Simulation summary

r2SCAN on HSE06 geometries predicts that Ni on Ti's site in anatase TiO2 (space group I41/amd) (charge -2, spin 1, about D2d symmetry, nucleus: O with 2 Ti at 1.86 to 1.87 Å and 1 Ni at 2.09 Å, 2.09 Å from the atom with the most spin, mean of 2 alike) has a quadrupolar coupling constant χ of oxygen-17 of 1.40 MHz and a Voronoi spin population of the atom of 0.053 electrons.

r2SCAN on HSE06 geometries predicts that Mg on Hf's site next to Nb on Hf's site in monoclinic HfO2 (space group P21/c) (charge -2, spin 1/2, about C1 symmetry, nucleus: O with 3 Hf at 2.15 to 2.25 Å and 1 Nb at 2.18 Å, 2.18 Å from the atom with the most spin) has a quadrupolar coupling constant χ of oxygen-17 of -1.01 MHz and a Voronoi spin population of the atom of 0.036 electrons.